r2SCAN molecular dynamics run on bare (100)-oriented TiN surface, one impact of a neutral 25 eV Kr atom, incident along the normal, aimed at a point 0.1 Å from the highest Ti atom, on a line that passes 0.10 Å from Ti 0.2 Å below the top and 0.10 Å from N 2.2 Å below the top, slab at 0 K (remark: not checked against measurements; one trajectory, not a mean) finished: KE of reflected Kr = 5.89 eV, energy ratio E1/E0 of the scattered Kr projectile = 23.6 %, off-normal exit angle of the reflected Kr projectile = 5 degrees, scattering angle θ of reflected krypton (from the direction of incidence) = 175 degrees